FeSi-type RuSi (P2_13), point defect Mn_{Si}, 1 of 16 replaced; SevenNet-l3i5 (machine-learned potential); substitution energy: 0.88 eV
trigonal IrLaO6Sb (P312); GGA-PBEsol; density of states within about 0.4 eV of the Fermi level: 0.477 states/eV per atom; spin polarisation near the Fermi level: -39.93 %; largest spin moment on one atom: 0.509 μB
(100)-oriented orthorhombic AlCu2Se2Te surface (Cmc2_1), thickness t = 17.7 Å; HSE; density of states within about 0.2 eV of the Fermi level: 0.460 states/eV per atom
(11-20)-oriented rhombohedral As2CrSc surface (R-3m), thickness t = 5.6 Å; HSE; work function: 4.46 eV
K2PdO2 (Cmc21), Sr substituting for K (18-fold site), 1 in 12; HSE12; calculated widest gap near the Fermi level: 1.698 eV; calculated gap between filled and empty levels: 1.169 eV; net spin moment of the cell: 1 μB; largest spin moment on one atom: 0.417 μB
rhombohedral Al2Co3Ga2 (R-3m); PET-OMat-S (machine-learned potential); energy of formation: -0.39 eV/atom
orthorhombic B2Ru, point defect Y_{Ru}, 1 of 8 replaced; TM (remark: doubtful: it includes the strain energy of another functional's geometry); substitution energy: 3.07 eV
CaAuGa6 (P4/mmm), Li substituting for Au, 1 in 4; r²SCAN+SOC; density of states within about 0.4 eV of the Fermi level: 0.266 states/eV per atom
InHf5N4 (C2/m); r²SCAN; volume: 14.1 Å³/atom
ferroelectric LiNbO3, point defect Ga_{Nb}, 1 of 8 replaced; HSE; calculated widest gap near the Fermi level: 2.570 eV; calculated gap between filled and empty levels: 1.524 eV; net spin moment of the cell: 2 μB; largest spin moment on one atom: 0.532 μB; vs measured: undoped LiNbO3 (R3c): optical gap 3.8 eV (single crystal, approximate, absorption edge at 330 nm)
orthorhombic La2MgSi3Zn4 (C222), point defect Al_{Zn} (site 1 of 3), 1 of 12 replaced; AM05; density of states within about 0.4 eV of the Fermi level: 0.356 states/eV per atom
(11-20)-oriented trigonal CCrGaTa surface (P-3m1), thickness t = 4.5 Å; PET-OMat-S (machine-learned potential); surface energy: 2.36 J/m2
orthorhombic MnTiV2 (Immm), neutral point defect Vac_{Mn}, 36-atom supercell, elemental reference states; LDA (remark: doubtful: it includes the strain energy of another functional's geometry); defect formation energy: 2.74 eV
Sr2Ca2In2N (I41/amd); HSE; density of states within about 0.4 eV of the Fermi level: 0.305 states/eV per atom
(0001)-oriented rhombohedral Fe6Ge4Zr surface (R-3m), thickness t = 13.1 Å; LDA (remark: not the ground state); work function: 4.91 eV
hexagonal Co3Cu2Y (P6/mmm), point defect Ir_{Co}, 1 of 18 replaced; r²SCAN; density of states within about 0.4 eV of the Fermi level: 0.619 states/eV per atom; spin polarisation near the Fermi level: -39.45 %; net spin moment of the cell: 25.15 μB; largest spin moment on one atom: 1.781 μB
tetragonal Ge3Mg4Sr (P4/mmm), point defect K_{Sr}, 1 of 4 replaced; MACE-MPA-0 (machine-learned potential); substitution energy: 1.20 eV
trigonal H3Np (P-3m1), point defect La_{Np}, 1 of 12 replaced; optPBE-vdW; density of states within about 0.4 eV of the Fermi level: 0.844 states/eV per atom; spin polarisation near the Fermi level: 8.40 %; net spin moment of the cell: 3.813 μB; largest spin moment on one atom: 3.533 μB
(101)-oriented tetragonal Cu4La3O2P4 surface (I4/mmm), thickness t = 3.9 Å; r²SCAN; mean distance to the nearest neighbour: 2.286 Å; distance between the film's outermost nuclei: 3.014 Å; shortest distance between two atoms: 2.184 Å
monoclinic AlC4Nb2Ti (C2/m); GGA-PBEsol; elastic Debye temperature: 824.9 K
trigonal CoSTe (P3m1), atomically thin sheet, layer count 4; HSE; density of states within about 0.2 eV of the Fermi level: 0.325 states/eV per atom
Ca2Pd2In (C2/c); r²SCAN; density of states within about 0.4 eV of the Fermi level: 0.397 states/eV per atom; shear modulus (Hill average): 26.15 GPa; Young's modulus (Hill average): 69.03 GPa; Poisson's ratio (Hill average): 0.320; longitudinal speed of sound in a polycrystal: 4.089 km/s; transverse speed of sound in a polycrystal: 2.104 km/s
orthorhombic HfScZr6 (Amm2), neutral point defect V_{Hf}, 32-atom supercell, elemental reference states; MACE-MPA-0 (machine-learned potential); defect formation energy: 2.17 eV
(001)-oriented monoclinic AgInSn3 surface (C2/m), thickness t = 17.4 Å; r²SCAN; mean distance to the nearest neighbour: 2.833 Å; distance between the film's outermost nuclei: 15.02 Å; shortest distance between two atoms: 2.761 Å
Mg8Ag2In (Imm2), (010) surface, 21.3 Å film; GGA-PBEsol; work function: 3.70 eV
monoclinic CuGaHg2STe3 (Cm); HSE (remark: doubtful: it includes the strain energy of another functional's geometry); energy of mixing from CuHg2GaS4 and CuHg2GaTe4 in the I-42m structure: 20.23 meV/atom
TaNbC2 (R3m), neutral C vacancy (site 1 of 2), 28-atom cell; r²SCAN; density of states within about 0.4 eV of the Fermi level: 0.243 states/eV per atom
tetragonal CSb2Sc2Y2 (I4/mmm); GGA-PBEsol; density of states within about 0.4 eV of the Fermi level: 0.702 states/eV per atom
(100)-oriented tetragonal AgTi3 surface (P4/nmm), thickness t = 8.6 Å; EAM (force field); surface energy: 1.40 J/m2
orthorhombic Mo5NbW6 (Immm), neutral point defect V_{W} (next to 6 Mo and 2 Nb), 24-atom supercell, elemental reference states; r²SCAN; defect formation energy: 3.33 eV
NbPt4Pd2 (C2/m), (100) surface, 8.7 Å film; r²SCAN; mean distance to the nearest neighbour: 2.698 Å; distance between the film's outermost nuclei: 7.897 Å; shortest distance between two atoms: 2.665 Å
triclinic AlGe9Si2 (P-1), large pair separation; mBEEF (remark: doubtful: it includes the strain energy of another functional's geometry); interaction energy of the pair (negative for attraction): 0.030 eV